{"compound": "Ni2AuGa", "space_group": "P4/mmm", "system": "Ge_Ga defect, 1 out of 8", "method": "BEEF-vdW", "remark": "doubtful: it includes the strain energy of another functional's geometry", "ΔE_sub [eV]": 0.43}